Simulation summary

When AlZnRh$_{2}$ (Fm$\bar{3}$m, #225) is calculated with DFT (r2SCAN), the shear modulus is 106 GPa, the Young's modulus is 272 GPa, the Poisson ratio is 0.28, the density is 9.37 g/cm³, the hydrostatic bulk modulus is 208 GPa and the universal anisotropy index is 0.09. When InSb$_{2}$Se$_{3}$ (P$\bar{3}$m1, #164) is calculated with r2SCAN+rVV10, the shear modulus is 11.3 GPa, the Young's modulus is 30.4 GPa, the Poisson ratio is 0.34, the density is 5.99 g/cm³, the hydrostatic bulk modulus is 25.1 GPa and the universal anisotropy index is 2.1.